DFT results

Formula & Space group & Theory & Mean Bader basin volume (Hf) [Å³] & Mean Bader basin volume (Ir) [Å³] & Mean Bader basin volume (Pt) [Å³] \\
\hline
tetragonal HfIr2Pt & P4/mmm & r2SCAN & 10.9 & 17.0 & 17.0 \\